Simulation summary

[PBEsol] AuIn [Pm3̄m]: electronic density of states near the Fermi level (within about 0.2 eV) = 0.437 states/eV per atom, average Fermi velocity = 10.69 10⁵ m/s
[PBEsol] Ag₃Cu₃Sn₂ [Pm]: electronic density of states near the Fermi level (within about 0.2 eV) = 0.248 states/eV per atom
[r2SCAN] PtNiSi₂ [Pmc2₁], at 15 GPa: electronic density of states near the Fermi level (within about 0.2 eV) = 0.198 states/eV per atom
[rev-vdW-DF2] awaruite (Ni₃Fe), -1% biaxial strain in the (001) plane: electronic density of states near the Fermi level (within about 0.2 eV) = 0.793 states/eV per atom, DOS spin polarization near EF = -61.24 %, largest on-site spin moment = 2.819 μ_B, total energy per atom referenced to zero strain = 1.955 meV atom⁻¹, average in-plane stress (σxx + σyy)/2 (tensile > 0) = -2.957 GPa; vs observed: unstrained Ni3Fe (Cu3Au type, Pm-3m): ordered moment = 2.99 μB (for Fe, ordered state)
[PBEsol] CrGa4 [Immm] (remark: not the ground state): electronic density of states near the Fermi level (within about 0.2 eV) = 0.317 states/eV per atom, DOS spin polarization near EF = -36.51 %, largest on-site spin moment = 1.884 μ_B
[LDA] W₃Mo₂ [Fmmm]: electronic density of states near the Fermi level (within about 0.2 eV) = 0.514 states/eV per atom
[LDA] NbC [P6₃/mmc]: electronic density of states near the Fermi level (within about 0.2 eV) = 0.453 states/eV per atom, average Fermi velocity = 5.908 10⁵ m/s
[r2SCAN] FePtPdNi [Pmmm]: electronic density of states near the Fermi level (within about 0.2 eV) = 0.542 states/eV per atom, average Fermi velocity = 4.123 10⁵ m/s, DOS spin polarization near EF = -55.68 %, largest on-site spin moment = 3.567 μ_B
[LDA] Sr2TiRuO6 [P4/mmm], at 4.5 GPa: electronic density of states near the Fermi level (within about 0.2 eV) = 0.380 states/eV per atom, DOS spin polarization near EF = 14.54 %, largest on-site spin moment = 0.345 μ_B
[PBE] KScNb₂O₆ [P4/mmm]: electronic density of states near the Fermi level (within about 0.2 eV) = 0.512 states/eV per atom, arithmetic mean of the Voigt and Reuss shear moduli = 47.52 GPa, isotropic Young's modulus in the Voigt–Reuss–Hill (VRH) scheme = 131.1 GPa, C11 = 327.0 GPa, C12 = 109.4 GPa, C13 = 88.26 GPa
[LDA] SrSnNb₂O₆ [P4/mmm]: electronic density of states near the Fermi level (within about 0.2 eV) = 0.302 states/eV per atom
[LDA] NbTiN₂ [P4/mmm]: electronic density of states near the Fermi level (within about 0.2 eV) = 0.444 states/eV per atom, average Fermi velocity = 8.129 10⁵ m/s